Task: estimate the MACE-MPA-0 (machine-learned potential) result for Ti₂As₂O [Cmcm, #63].
Answer: formation energy -1.24 eV/atom

Q: What does rev-vdW-DF2 give for a sheet of monoclinic GeAs (thickness 1 layer)?
A: The mean electron effective mass is 0.16 m_e.